Within DFT-r2SCAN, the HfZr2Co9(11-26) surface (R-3m, rhombohedral) is found to have a workfunction of 4.23 eV. Within vdW-DF-cx, SbSiTe3 (R-3, rhombohedral) is found to have a mean atomic volume of 31.3 A^3/atom. Within DFT-r2SCAN, Y4ScMg3 (P4/mmm, tetragonal) is found to have a mean atomic volume of 28.2 A^3/atom. the La6Ga11TaO28(110) surface (C2, monoclinic) was studied in DFT-r2SCAN, where its surface energy per unit area equals 1.16 J/m2.